ZrIrP [Pnma] / r2SCAN / DOS within ~0.4 eV of EF 0.222 states/eV per atom
intermetallic LaRuSn3 [I4mm] / PET-OMat-S (machine-learned potential) (remark: without LO-TO splitting) / highest optical phonon frequency at Γ 238 cm⁻¹